Simulation summary

Q: What does HSE06+D3(BJ) give for Nb1 O5 V1 in No. 129 (+1.5% uniaxial strain along [100], other dimensions held)?
A: The calculated minimum direct energy gap is 2.746 eV.

Q: What does DD-r2SCANH give for Al3 Ga1 P2 Sb2 in No. 8 (+1% biaxial strain in the (001) plane)?
A: The calculated minimum direct energy gap is 1.196 eV.

Q: What does HSE06+D3 give for Al1 In2 Se3 in No. 1 (+2.4% uniaxial strain along [010])?
A: The calculated minimum direct energy gap is 1.620 eV, the E_strain is 3.342 meV atom⁻¹ and the uniaxial stress (tension positive) is 1.571 GPa.

As measured, unstrained S1 Zn1 (β, F-43m) has a band gap of 3.6 eV (0 K).
Q: What does HSE06@PBE give for S1 Zn1 in No. 186 (+3% biaxial strain in the (0001) plane, other dimensions held)?
A: The calculated minimum direct energy gap is 2.913 eV.